[HSE06] tetragonal cesium copper bromide (Cs2CuBr4) (space group P4/mmm, no. 123): calculated least direct gap = 2.32 eV
[r2SCAN] monoclinic KCu4AsS4 (space group P21, no. 4): energy above hull = 21 meV/atom, cohesive energy = 3.58 eV/atom, density = 4.26 g/cm³
[r2SCAN+rVV10 shifted to the HSE06 gap] triclinic ordered GeSe0.75S0.25 (space group P-1, no. 2): calculated onset above band gap = 0.48 eV, onset of direct absorption at 10 per μm = 2.22 eV, direct absorption at 589 nm = 6.8 per μm, efficiency of an ideal solar cell 0.5 μm thick by direct absorption = 22.0 %
[r2SCAN+U] orthorhombic barium yttrium manganese oxide (BaYMnO4) (space group Pnma, no. 62): hole mass (along b) = 0.83 m_e
[r2SCAN] orthorhombic potassium copper manganese sulfide (K2CuMnS4) (space group Fddd, no. 70): quadrupole coupling size (Cu) = 2.88 MHz, highest NQR line (Cu) = 1.57 MHz, field gradient Vzz (Mn) = 0.56 ×10²¹ V/m², field gradient's asymmetry (Mn) = 0.46, quadrupole coupling size (Mn) = 4.49 MHz, highest NQR line (Mn) = 1.30 MHz
[r2SCAN+rVV10] trigonal radium cadmium phosphide (RaCd2P2) (space group P-3m1, no. 164): formation energy = -0.68 eV/atom
[HSE06] CaBi2PtO6 (space group R3): calculated band gap = 2.72 eV
[r2SCAN] trigonal ordered Hf0.25Zr0.75Sb (space group P3m1, no. 156): resistivity times mean free path along worst axis = 43.4 ×10⁻¹⁶ Ω m²
[r2SCAN] tetragonal intermetallic VGa (space group P4/mmm, no. 123): mean Bader charge (V) = 0.67 e, mean Bader charge (Ga) = -0.67 e
[r2SCAN shifted to the HSE06 gap] SrPtGeO6 (space group P-31c): refractive index at 589 nm (across c) = 1.48, refractive index at 589 nm (along c) = 1.53
[r2SCAN] hexagonal hafnium ruthenium phosphide (HfRu6P4) (space group P-6m2, no. 187): resistivity times mean free path along worst axis = 35.2 ×10⁻¹⁶ Ω m²
[r2SCAN] monoclinic intermetallic La2Zr3Sn4 (space group P21/c, no. 14): mean Bader basin volume (La) = 24.2 Å³, mean Bader basin volume (Zr) = 18.8 Å³, mean Bader basin volume (Sn) = 33.4 Å³
[r2SCAN+U] monoclinic Rb2UIBr5 (space group Cm, no. 8): electrons per atom (filled shells, Rb 4p) = 6.0, band centre from the valence band top (filled shells, Rb 4p) = -10.12 eV, electrons per atom (filled shells, U 6d) = 2.3, electrons per atom (filled shells, U 5f) = 2.8, band centre from the valence band top (filled shells, U 5f) = -0.71 eV, electrons per atom (filled shells, I 5p) = 5.4
[r2SCAN] tetragonal scandium iron cobalt carbide (ScFeCo2C) (space group P4/mmm, no. 123): colour CIELAB (L*) = 76, colour CIELAB (a*) = 0.00, colour CIELAB (b*) = 2, colour CIELAB (C*) = 2
[r2SCAN+rVV10] KIn2PuCl6 (space group R3): magnetic moment = 0.00 μB/atom
[r2SCAN] hexagonal nickel gallium germanide (Ni7Ga2Ge2) (space group P-6m2, no. 187): formation energy = -0.26 eV/atom